r2SCAN+rVV10 gives ferroelectric orthorhombic ZrO₂(110) grown on RuAl(110) (remark: an idealized interface; this method failed its lab check) a reciprocal of the relaxed-ion interface capacitance per unit area of 0.4 m²/F and a ΔEOT in the static (relaxed-ion) limit of 0.2 Å.

r²SCAN gives RuTi in contact with a-SiO₂ (remark: a learned potential made the glass) an effective work function (EWF) of 3.940 eV and a workfunction of the detached gate metal of 3.559 eV.

r²SCAN gives CaAl2 on Ga2AsSb(001) an interface energy E_int of -0.18 J/m^2.

r²SCAN predicts that the BaSi–4H-SiC(0001) interface has an interface energy E_int of 1.76 J/m^2.

r2SCAN+rVV10 gives MoSi₂(001) covered by In(101) a work of separation (WoS) of 1.69 J/m^2, a work of adhesion (capped at twice the metal surface energy) of 1.03 J/m^2, a contact angle θ of 0 ° and an equilibrium interfacial distance d0 of 2.32 Å.

dielectric-dependent PBE0 gives an a-La₀.₇Ta₀.₃O₁.₈/GaN stack (remark: a learned potential made the glass) a calculated band-gap energy of the gate insulator of 5.670 eV.

r2SCAN+rVV10 with HSE06 band edges gives I-4 Cu2ZnGeTe4(001) on I4/mmm Ba2SnO4(001) a valence-band offset (Cu₂ZnGeTe₄ minus Ba₂SnO₄) of 2.38 eV and a conduction-band offset (Cu₂ZnGeTe₄ minus Ba₂SnO₄) of -1.65 eV.

r2SCAN+rVV10 predicts that Rb₂CaH₄(001) grown on Si(100) has a work of interfacial separation of 0.68 J/m^2, a shortest distance across the interface of 1.54 Å and an interface dipole of -2.48 eV.